First-principles data

compound	symmetry	system	method	remark	result
In<sub>2</sub>GeSiO<sub>7</sub>	Cm, No. 8	biaxially strained by +1.6% in the (001) plane	PBEsol	-	d<sub>max</sub> from O to its first coordination shell 1.760 Å; (001) out-of-plane strain -1.667 %
In<sub>3</sub>Lu	Pm-3m, No. 221	-	PBEsol	doubtful	Fermi velocity averaged over the Fermi surface 7.378 10⁵ m/s
MgB<sub>2</sub>Cl<sub>8</sub>	P-3m1, No. 164	-	PBEsol+D3(BJ)	-	conduction-band effective mass 0.74 m₀
Cd<sub>2</sub>SSe	C2/m, No. 12	biaxially strained by -0.75% in the (100) plane	PBE	-	a-axis length 13.26 Å; unit-cell parameter b 3.936 Å; c-axis lattice parameter 6.878 Å; theoretical density 6.320 g/cc; mean nearest-neighbour (NN) spacing 2.687 Å; minimum first-shell coordination distance d<sub>min</sub> of Cd 2.678 Å